{"formula": "the gas-phase reaction GaMeF2 → GaMeF + F", "xc": "PBE0-D3(BJ)", "interatomic distance from gallium to the fluorine atom of the leaving ligand in the reactant [Å]": 1.740, "total Wiberg-Mayer bond order to the leaving ligand": 0.70, "inverse compliance constant of the breaking bond [N/m]": 413, "net charge on the dissociating ligand in the undissociated reactant from Bader analysis [e]": -0.73, "electronic bond dissociation energy without fragment relaxation [kJ mol⁻¹]": 535}